First-principles data

Cd<sub>3</sub>S<sub>2</sub>Cl<sub>2</sub> [I2<sub>1</sub>3, no. 199] was studied in HSE06, where its calculated E<sub>gap</sub> equals 3.38 eV.

Sr2BeSbAs [I4122] was studied in HSE06, where its calculated E<sub>gap</sub> equals 0.52 eV.

CrSr<sub>2</sub>O<sub>3</sub> [Immm, no. 71] was studied in r2SCAN0, where its calculated E<sub>gap</sub> equals 3.86 eV.

chalcopyrite AgAlS2 [I-42d] was studied in DD-r2SCANH with spin-orbit coupling, where its calculated E<sub>gap</sub> equals 3.80 eV. Measurements on AgAlS2 (I-42d) find a band gap of 3.13 eV (chalcopyrite).

Within HSE06+D3, BiMg<sub>2</sub>KTe [Pnma, no. 62] is found to have a calculated E<sub>gap</sub> of 1.21 eV.

Ir<sub>11</sub>Ti<sub>2</sub>LiCsSb<sub>2</sub> [P4/mmm, no. 123] was studied in r2SCAN, where its calculated E<sub>gap</sub> equals 0.00 eV.

Within HSE06, SnCa<sub>7</sub>Ge<sub>12</sub>O<sub>32</sub> [Cm, no. 8] is found to have a calculated E<sub>gap</sub> of 3.16 eV.

Ga<sub>7</sub>YLa<sub>8</sub>O<sub>24</sub> [R-3, no. 148] was studied in HSE06, where its calculated E<sub>gap</sub> equals 5.82 eV.

Si<sub>20</sub>S<sub>39</sub> [P1, no. 1] was studied in HSE06, where its calculated E<sub>gap</sub> equals 3.18 eV.

Within HSE06, MoWO<sub>6</sub> [P-1, no. 2] is found to have a calculated E<sub>gap</sub> of 3.19 eV.

Hg2Cd5Zn2Te3Se6 [P1] was studied in r2SCAN+rVV10, where its calculated E<sub>gap</sub> equals 0.72 eV.

Within HSE06, Al<sub>15</sub>Lu<sub>17</sub>O<sub>48</sub> [P-1, no. 2] is found to have a calculated E<sub>gap</sub> of 7.43 eV.

Within HSE06, Hf<sub>10</sub>Ge<sub>9</sub>TeO<sub>40</sub> [C2, no. 5] is found to have a calculated E<sub>gap</sub> of 3.86 eV.

Within HSE06, Nb<sub>4</sub>Be<sub>4</sub>N<sub>7</sub> [P6<sub>3</sub>/m, no. 176] is found to have a calculated E<sub>gap</sub> of 0.68 eV.

Mo<sub>6</sub>MgLi<sub>2</sub>Se<sub>8</sub> [P1, no. 1] was studied in HSE06, where its calculated E<sub>gap</sub> equals 2.02 eV.

Mn<sub>3</sub>Lu<sub>2</sub>O<sub>7</sub> [Pnnm, no. 58] was studied in r2SCAN, where its calculated E<sub>gap</sub> equals 0.77 eV.

Within HSE06, Ta<sub>3</sub>Tl<sub>3</sub>O<sub>10</sub> [I4<sub>1</sub>/amd, no. 141] is found to have a calculated E<sub>gap</sub> of 1.01 eV.

Ag<sub>3</sub>Os<sub>5</sub>Er<sub>8</sub> [Pm-3m, no. 221] was studied in r2SCAN (remark: 4f levels left out), where its calculated E<sub>gap</sub> equals 0.00 eV.

Within HSE06, Ca<sub>2</sub>Ba<sub>2</sub>NaB<sub>3</sub>N<sub>6</sub> [C2/m, no. 12] is found to have a calculated E<sub>gap</sub> of 3.47 eV.

ZnZrO3 [R3c] was studied in HSE06, where its calculated E<sub>gap</sub> equals 5.53 eV.

Within r2SCAN, La<sub>2</sub>Si<sub>2</sub>O<sub>7</sub> [C2/m, no. 12] is found to have a calculated E<sub>gap</sub> of 5.09 eV.

Within HSE06, ZrLa<sub>2</sub>CaO<sub>6</sub> [P2<sub>1</sub>/c, no. 14] is found to have a calculated E<sub>gap</sub> of 6.13 eV.

Within r2SCAN, NiZr<sub>3</sub>O [Cmcm, no. 63] is found to have a calculated E<sub>gap</sub> of 0.00 eV.

Within r2SCAN+rVV10, CdSiP<sub>2</sub> [P4<sub>1</sub>2<sub>1</sub>2, no. 92] is found to have a calculated E<sub>gap</sub> of 1.41 eV. As measured, CdSiP2 (chalcopyrite, I-42d) has a band gap of 2.3 eV.

Within DD-r2SCANH with spin-orbit coupling, HfPbO<sub>4</sub> [P2/c, no. 13] is found to have a calculated E<sub>gap</sub> of 3.67 eV.

Within HSE06, GaInAuAgO4 [#11] is found to have a calculated E<sub>gap</sub> of 1.34 eV.

Within r2SCAN, ErOs [Pm-3m] (remark: 4f levels left out) is found to have a calculated E<sub>gap</sub> of 0.00 eV.

Within HSE06+D3, Cu<sub>2</sub>KBS<sub>3</sub> [Pnma, no. 62] is found to have a calculated E<sub>gap</sub> of 2.83 eV.

Within HSE06, Ba5Zn2(BO3)4F2 [C2/c] is found to have a calculated E<sub>gap</sub> of 5.49 eV.

Within HSE06, Al<sub>2</sub>AgPS<sub>6</sub> [Fdd2, no. 43] is found to have a calculated E<sub>gap</sub> of 3.52 eV.

Within r2SCAN, Pt<sub>7</sub>Ni [Fm-3m, no. 225] is found to have a calculated E<sub>gap</sub> of 0.00 eV.

Within r2SCAN0, ZrCa<sub>6</sub>O<sub>8</sub> [Fm-3m, no. 225] is found to have a calculated E<sub>gap</sub> of 6.91 eV.